{"compound": "bixbyite In2O3", "space_group": "Ia-3", "system": "Mo on In's site next to interstitial O, in its lowest form at each charge", "method": "DFT-r2SCAN", "remark": "not checked against measurements", "relaxation volume at charge +1, Fermi level at the top of the valence band [Å^3]": 2.1, "relaxation volume in charge state +1 with the Fermi level at the conduction band minimum [Å^3]": 7.5, "lowest (most negative or least positive) strain derivative of the formation energy among defect orientations, (001) biaxial tension, charge state +1, Fermi level at the valence band maximum [meV/%]": -49, "maximum dE_f/dε over defect orientations for biaxial tensile strain in the (001) plane, q = +1, EF at the VBM [meV/%]": -7, "strain derivative of the defect formation energy for uniaxial stress along [110] (tensile strain positive), charge state +1, EF at the VBM, minimum over defect orientations [meV/%]": -43, "max. dE_f/dε over orientations (uniaxial stress ∥ [110], tensile ε > 0, q = +1, EF = E_VBM) [meV/%]": 39}
{"compound": "hydroxyl-terminated hexagonal La2O3(0001) with a surface OH density of 10.0 nm⁻²", "system": "reaction O-H* + O-Zr(NEtMe)3* → (O)2Zr(NEtMe)2* + HNEtMe (later ligand exchange; following O-H* + Zr(NEtMe)4 → O-Zr(NEtMe)3* + HNEtMe; the grafted Zr is bonded to one O and one OH of the surface), 1.20 nm² cell", "method": "ωB97M-V//r²SCAN+rVV10", "remark": "r2SCAN+rVV10 missed its lab check on barriers", "activation energy Ea [eV]": 0.28, "reverse activation barrier measured from the adsorbed final state [eV]": 0.87, "effective energy barrier including the desorption step (largest climb from any state to any later state) [eV]": 0.95}
{"compound": "C interstitial near the nitrided SiO2/4H-SiC interface on the polar faces", "system": "0.6 Å into the amorphous SiO2 from interface 2, the C face, (000-1), of 4H-SiC against nitrided SiO2, bonded to 1 C + 3 Si at charge +2, bonded to 1 C + 2 Si at charge -4", "method": "DFT-HSE06", "remark": "one site in one model; a metastable level; includes a wider rearrangement of the stack; its depth differs with its charge; this method missed its lab check", "thermodynamic charge-state transition energy (+1/0) measured from the valence band top of 4H-SiC [eV]": 0.13, "energy of the 4H-SiC CBM above the +1/0 transition level [eV]": 3.01, "(+1/0) charge transition level above the VBM of amorphous SiO2 [eV]": 2.40, "CTL (+1/0) depth below the a-SiO2 CBM [eV]": 5.07}
{"compound": "HfO2:(Si,Sn) in the polar Pca2₁ phase, on 3.12% and 3.12% of cation sites respectively", "system": "stress-free, one quasi-random Hf30SiSnO64 cell", "method": "HSE06 on r²SCAN+rVV10 geometries", "remark": "not checked against measurements", "computed Eg (counting any defect levels) [eV]": 5.60}
{"compound": "amorphous In-Ga-Zn oxide (In:Ga:Zn = 3:2:1)", "system": "In atom (bonded to 5 O; 3.62 Å from the defect) at an O vacancy with one H 2.9 Å away (charge -1; as H on metal; the missing O was bonded to 1 In, 1 Ga and 2 Zn; the metals nearest to the vacant site are Ga at 1.7 Å, In at 1.9 Å, Zn at 2.2 Å, Zn at 2.3 Å and In at 3.6 Å)", "method": "DFT-r2SCAN", "remark": "not checked against measurements; a learned potential made the glass; it may ionize in a larger cell; metals trap two of the electrons, and in HSE06 such forms are almost never as stable as charge +1; without the cell's charged background, about 0.2 eV higher per unit of positive charge; with the core hole its sign may differ", "In 1s BE shift (initial state only) vs. mean In BE of the defect-free film [eV]": -0.04, "defect-induced initial-state shift in the In 1s binding energy of the same atom [eV]": 0.07}
{"compound": "defect complex of an oxygen vacancy and an added hydrogen atom near the a-HfO2/a-Al2O3 heterointerface", "system": "0.9 Å into the amorphous HfO2 from interface 1", "method": "DFT-HSE06", "remark": "one site in one model; the passivant doesn't stay bonded at the defect; this method missed its lab check", "isotropic Hf-177 hyperfine coupling constant of the atom with the largest spin density, charge state +2 [MHz]": 495.1}
{"compound": "a-Si3N4 with 4.3 NH2/nm² and 4.3 NH/nm²", "system": "etch step (*N)3Si(NH2) + HF(g) + H2O(g) → (*N)2SiF(NH2) + *NH + H2O(g) (HF breaking the Si-N back bond, with H2O as the proton's relay), at the Si that starts bonded to N at 1.72, N at 1.75, N at 1.77 and N at 1.77 Å, whose 1.77 Å bond breaks, 1.16 nm² cell", "method": "HSE06-D3(BJ)//r²SCAN+rVV10", "remark": "r2SCAN+rVV10 missed its lab check on barriers; a higher saddle may lie on the way; a lower path may exist; a proton is already shared or passed in the adsorbed state; its edge-sharing tetrahedra may be unusually reactive; one patch of a glass that a learned potential made; one site of one small amorphous model; the surface is metastable, as it has a lower form", "Ea (from the adsorbed state) [eV]": 2.03}
{"compound": "amorphous gallium-zinc oxide (1:2 Ga:Zn)", "system": "Zn atom (neighbours O at 1.90, 1.95 and 2.02 Å; H at 1.66 Å; nearest metal Zn at 2.81 Å; 1.66 Å from the defect) at an O vacancy holding one H (charge +1; as H on metal; the missing O was bonded to 4 Zn; nearest metals Zn at 1.7 Å, Zn at 2.0 Å, Zn at 2.2 Å, Zn at 2.7 Å and Zn at 3.2 Å)", "method": "DFT-r2SCAN", "remark": "such values missed their lab check; a learned potential made the glass", "⁶⁷Zn NQCC (C_Q) [MHz]": 19.0, "electric field gradient asymmetry parameter": 0.58}
{"compound": "gas-phase dissociation Co(CO)2(NO)(thf) → Co(CO)2(thf) + NO", "system": "thf: tetrahydrofuran", "method": "PBE0-D3(BJ)//ωB97X-D3(BJ)", "remark": "not checked against measurements", "D_0 [eV]": 1.89}
{"compound": "thermal ALD Ru on Ru(10-11) (precursor Ru(C6H6)(CHD), reactant O3)", "system": "doses: 10 Pa for 2 s then 100 Pa for 10 s, with 5 s purges, chd: 1,3-cyclohexadiene", "method": "a mean-field microkinetic model on r²SCAN+rVV10//rev-vdW-DF2 (worse than guessing on published processes)", "remark": "this model missed its lab check; the model has no sink for the precursor's carbon, so any that stays limits growth; saturation is unsure, as dense layers rebuild the surface", "lowest deposition temperature within the ALD window, scanned from 50 to 400 °C [°C]": 325}
{"compound": "three-coordinated Si defect (2 × Si, 1 × O neighbors) near the interface of Si(001) with Al2O3", "system": "0.6 Å into the Si from interface 1, the upper (001) face of Si against Al2O3, total charge 0, reaction: Si• + H2S → Si-SH + H", "method": "LC-ωPBE + transition-state theory with a kT/h prefactor", "remark": "one path at one site in one model; the bonds that change differ from those named; the released atom ends up bonded, not free; only one step of a longer route, starting from an intermediate; not checked against measurements", "log10 k_−1 (k_−1 in s⁻¹, reverse step, ZPE-corrected) at 125 °C": 8.2, "log10 k_−1 (k_−1 in s⁻¹, reverse step, ZPE-corrected) at 400 °C": 10.3}
{"compound": "fluorinated monoclinic ZrO2(-111), with 18.0 F per nm²", "system": "reaction ZrBr2* + F* + SiBr4(g) → ZrBr3* + SiFBr3(g) at a top Zr atom (originally bonded to 6 F; already out on the surface, 6.4 Å from its lattice site), in a rebuilt form of the surface, 1.33 nm² cell", "method": "rev-vdW-DF2//r²SCAN+rVV10", "remark": "not checked against measurements; the surface has many rebuilt forms, and lower ones may exist; the surface is metastable, as it has a lower form", "reaction energy of the ligand uptake step [eV]": -0.22}
{"compound": "interstitial H near the Al2O3/As-terminated GaAs(001) interface", "system": "2.4 Å into the GaAs from interface 2, the lower As-terminated (001) face of GaAs against Al2O3, bonded to 1 As at charge +1, bonded to 1 Ga at charge -1", "method": "DFT-HSE06", "remark": "one site in one model; this method missed its lab check", "isotropic Ga-69 hyperfine coupling constant of the atom with the largest spin density, charge state 0 [MHz]": 1749.6}
{"compound": "TiB2", "space_group": "P6/mmm", "system": "Cr migration by the vacancy mechanism, on Ti's site, paired with a vacancy of Ti, rich limits set by the pure elements or spontaneous vacancies, ignoring other compounds", "method": "optB86b-vdW on r²SCAN geometries", "remark": "the same calculation in r2SCAN missed its lab check; may not be converged with the cell's size; diffusion in real samples may be far faster", "Ti-rich activation energy for diffusion via equilibrium vacancies [eV]": 10.50, "B-rich activation energy for diffusion via equilibrium vacancies [eV]": 7.21}
{"compound": "ScF3(100) surface at a six-coordinate site", "system": "reaction Sc* + 3 F* + 3 HNMe2(g) → Sc vacancy + Sc(NMe2)3(g) + 3 HF(g) at a top Sc atom (originally bonded to 6 F), 1.62 nm² cell", "method": "HSE06-D3(BJ)//r²SCAN+rVV10", "remark": "r2SCAN+rVV10 missed its lab check on which materials etch; includes a rearrangement of the surface; the vacancy's form may be peculiar to r2SCAN+rVV10", "overall reaction energy per atom removed [eV]": 8.99}
{"compound": "amorphous InGaZnO4 with 6.9 OH per nm²", "system": "band of the Hf-Cl stretch of Cl bonded to Hf (the lower in wavenumber of 2 such; one mode per cell) at the reacting site before the step O-H* + O-HfCl3* → (O)2HfCl2* + HCl (earlier: HfCl4 binds at O-H and loses Cl as HCl), 1.2 nm² cell", "method": "r²SCAN+rVV10", "remark": "one small patch, and a learned potential made the glass", "average length of the stretching bonds [angstrom]": 2.425, "k∥ (Cartesian, interatomic, along the bond) [eV/Å²]": 8.4}
{"compound": "α-cristobalite SiO2(101) slab with 4.9 single Si–OH groups per square nanometer of surface", "system": "reaction Al-O-H* + SiCl4 → Al-O-SiCl3* + HCl (next cycle's ligand exchange; following O-H* + AlMe3 → O-AlMe2* + CH4 and then O-AlMe2* + H2O → O-AlMe(OH)* + CH4 and then O-AlMe(OH)* + H2O → O-Al(OH)2* + CH4; the grafted Al is bonded to one O and one OH of the surface), 1.63 nm² cell", "method": "r²SCAN+rVV10", "remark": "the starting surface has a lower form", "E_HOMO − E_vac of the slab before the reaction step [eV]": -7.54, "vacuum-referenced LUMO level of the slab prior to the reaction [eV]": -1.38, "highest occupied level of the slab relative to the vacuum level after the reaction and removal of any gaseous product [eV]": -8.03, "slab LUMO energy relative to vacuum after the reaction step (any gaseous product removed) [eV]": -1.54}
{"compound": "cubic Cu", "space_group": "Fm-3m", "system": "(100) cleavage through a layer of substitutional Ta on Cu sites, 3.92 Ta per nm² or 1 per 4 primitive cells of the plane, neutral cell, cut between atomic planes 1.79 Å apart", "method": "r²SCAN+rVV10 on r²SCAN geometries", "remark": "the same calculation in r2SCAN missed its lab check", "segregation energy per Ta atom from the bulk to the relaxed fracture surface (negative for an embrittler) [eV]": 0.47, "relative change in relaxed W_sep vs. the pure crystal [%]": 7.2}
{"compound": "RuCp2 adsorbed on bare C54-TiSi2(001)", "system": "coverage 0.64 per nm², intact", "method": "r²SCAN+rVV10", "remark": "partly dissociated, with a bond stretched by over 18%; the thin slab distorts; the surface is metastable, as it has a lower form; a bond of the surface opens", "Q_Bader(adsorbate), net [e]": -2.27, "ΔΦ_ads [eV]": -0.09}
{"compound": "N dangling bond backed by three Ga, with the N replaced by Se, near the SiO2/polar Al0.25Ga0.75N interfaces", "system": "1.1 Å into the Al0.25Ga0.75N from interface 2, the N face, (000-1), of Al0.25Ga0.75N against SiO2", "method": "HISS", "remark": "one site in one model; not checked against measurements", "passivation reaction energy (negative if exothermic) exchanging atoms with trigonal Se and N2 molecules (Fermi level at mid-gap of Al0.25Ga0.75N) [eV]": 0.13}
{"compound": "Si(111) with adsorbed H covering the rest of the surface", "system": "band of the B-H stretch of BH3 bonded to Si (the lower in wavenumber of 2 such; one mode per cell) at the reacting site after the step B2H6(g) → BH3* + BH3(g) (at two neighbouring top atoms (bare Si and bare Si)), 1.2 nm² cell", "method": "r²SCAN+rVV10", "remark": "the product may have lower forms", "average length of the stretching bonds [angstrom]": 1.237, "k∥ (Cartesian, interatomic, along the bond) [eV/Å²]": 15.2}
{"compound": "the reactant complex of the gas-phase abstraction Rh(EtCp)(cod) + OH → Rh(cyclo[C(CH2CH2)CHCHCHCH])(cod) + H2O", "system": "doublet; cod: 1,5-cyclooctadiene", "method": "PW6B95-D3(BJ)//ωB97X-D3(BJ)", "remark": "not checked against measurements", "H_rel (298 K, separated reactants as zero) [kJ mol⁻¹]": -73.4}
{"compound": "the aqueous cleavage of the Si-N bond of SiF2-NH in the ring SiF2NH(SiH2NH) (a cluster model of silicon nitride) by HF", "system": "3 further explicit waters, etchant at 1 mol/L, associative path", "method": "DLPNO-CCSD(T)/CBS//B3LYP-D4 plus ωB97M-V/SMD solvation", "remark": "this method missed its lab check; in ωB97M-V/SMD it lies below a neighboring minimum, so is no barrier from that side", "ΔG(separated reactants → TS2) at 25 °C with 2 H transfers in TS2 [kJ mol⁻¹]": 24.3, "G(TS3, Si-N breaking) − ΣG(isolated reactants) at 25 °C [kJ mol⁻¹]": -75.9}
{"compound": "hydroxylated monoclinic HfO2(-111) with terminal and bridging OH densities of 2.3 and 2.3 nm⁻² respectively", "system": "band of the C-H stretch of CH2 bonded to C and Ga (mixed with the C-H stretch of CH3 bonded to C; the higher in wavenumber of 2 such; one mode per cell) at the reacting site after the step O-H* + GaEt3 → O-GaEt2* + C2H6, 1.3 nm² cell", "method": "DFT-PBEsol", "remark": "not checked against measurements; the product may have lower forms", "integrated IR absorption intensity per cell, polarised along the surface normal [km/mol]": 0.6}
{"compound": "reaction Mo((CH3)3CN)2(N(CH3)2)2* → Mo(CH3C(CH2)(CH3)N)((CH3)3CN)(N(CH3)2)2* + H* on Si-terminated tetragonal MoSi2(112) precovered with 19.4 Mo per nm²", "system": "1.65 nm² cell", "method": "harmonic transition-state theory on r²SCAN+rVV10//rev-vdW-DF2", "remark": "the same calculation in rev-vdW-DF2 missed its lab check on clean surfaces' barriers; an adsorbed state may be short-lived; may be too fast, as any rise to the separated fragments isn't counted", "decadic logarithm of the forward rate coefficient in s⁻¹ at 200 °C": 8.0, "decadic logarithm of the forward rate coefficient in s⁻¹ at 300 °C": 8.9, "decadic logarithm of the forward rate coefficient in s⁻¹ at 400 °C": 9.6}
{"compound": "amorphous indium-gallium oxide (1:1 In:Ga)", "system": "Ga atom (bonded to 4 O; 3.17 Å from the defect) at an O vacancy (charge +2; the missing O was bonded to 2 In and 2 Ga; nearest metals Ga at 2.0 Å, Ga at 2.1 Å, In at 2.4 Å, In at 2.5 Å and Ga at 3.2 Å)", "method": "LAK on r²SCAN geometries", "remark": "such values missed their lab check; a learned potential made the glass", "C_Q (e²qQ/h) of ⁷¹Ga [MHz]": 12.6}
{"compound": "Ga2O3 in the amorphous phase", "system": "Ga atom (bonded to 4 O at 1.83 to 1.90 Å), defect-free, quenched sample 6", "method": "LAK on r²SCAN geometries", "remark": "such values missed their lab check; a learned potential made the glass", "C_Q (e²qQ/h) of ⁷¹Ga [MHz]": 16.0}
{"compound": "amorphous gallium-zinc oxide (2:1 Ga:Zn)", "system": "Ga atom (bonded to 4 O at 1.82 to 1.93 Å), defect-free, quenched sample 6", "method": "r²SCAN with semicore states", "remark": "such values missed their lab check; a learned potential made the glass", "C_Q (e²qQ/h) of ⁷¹Ga [MHz]": -22.7}
{"compound": "the reaction N2H4* → 2 NH2* on Rh(211) precovered with 9.4 NH per nm²", "system": "1.07 nm² cell", "method": "RPBE//rev-vdW-DF2", "remark": "not checked against measurements", "ΔEr (each adsorbed species calculated separately) [eV]": -0.94}
{"compound": "monoclinic ZrO2", "system": "C_{O}, on the O site with 3 Zr neighbours at a mean 2.09 Å, net spin 1 μB at charge +3 and 2 μB at charge +2", "method": "DFT-r2SCAN", "remark": "it has rearranged away from the named sites; one charge is never the lowest (negative U); the spin is unsure; from an extrapolated curve; such values missed their lab check", "lattice relaxation energy in charge state +2, starting from the relaxed structure of charge state +3 [eV]": 3.10}
{"compound": "In-O bond breaking by H2O in the water-solvated In(OH)F(H2O)-OIn(OH)2(H2O) cluster model of In2O3", "system": "3 further explicit waters, in pure water, hydrolysis", "method": "LC-ωPBE-D3(BJ)/SMD//B3LYP-D4", "remark": "this method missed its lab check; the metal has fewer neighbors than in many solids, so may react far more easily than its film; the metal may hold too few waters; ωB97M-V's barriers on metals are below measured ones; forms with a further bridge, which can be much lower, were left out", "Gibbs energy of activation at 25 °C taken as the largest increase from the reactants or any preceding minimum [kJ mol⁻¹]": 33.9, "log10 of the Eyring rate constant per bond (s⁻¹) in pure water at 25 °C": 6.8}
{"compound": "zinc blende SiGe", "system": "(Vac_{Si}–Ga_{Si}) defect complex, an ordered alloy, charge 0, spin 1/2, about C1 symmetry, nucleus: Si with 4 Ge at 2.38 to 2.40 Å, 2.4 Å from the atom with the most spin", "method": "PBEsol on HSE06 geometries", "remark": "the isotropic part lacks core polarization", "²⁹Si isotropic hf coupling (Axx + Ayy + Azz)/3 [MHz]": -8.01, "²⁹Si dipolar hyperfine coupling T (A∥ = a_iso + 2T) [MHz]": -3.26}